crystal & space group & case & functional & density of electronic states g(E) within roughly 0.4 eV on either side of the Fermi level [states/eV per atom] \\
\hline
PtHgIn & P3m1, trigonal & - & optB86b-vdW & 0.376 \\
IrTe2 & C2/m & Al substituting for Ir, under +0.75% of biaxial strain in the (11-20) plane, 25% Al & PW91 & 0.519 \\